First-principles data

Compound & Space group & Functional & Result \\
\hline
Eu3CmV4O16 & C222 & DFT (r2SCAN) & site moments (Cm) 6.41 μB \\
KCaTiBr6 & C2/c & r²SCAN+U+rVV10 & site moments (Ti) 0.89 μB \\
CuNiF5 & P-1 & r²SCAN+U & site moments (Cu) 0.71 μB; site moments (Ni) 1.20 μB \\
AgRhF6 & P-1 & DFT (r2SCAN) & site moments (Ag) 0.47 μB; site moments (Rh) 0.69 μB \\
WNi3Rh4 & Pmma & DFT (r2SCAN) & site moments (W) -0.13 μB \\
Zr3Ti2Ga3 & P63/mcm & DFT (r2SCAN) & site moments (Zr) 0.05 μB; site moments (Ti) 0.59 μB \\
AgMnO3 & Cmmm & r²SCAN+U & site moments (Mn) 2.69 μB \\
CuVF6 & P-1 & DFT (r2SCAN) & site moments (Cu) 0.75 μB; site moments (V) -0.73 μB \\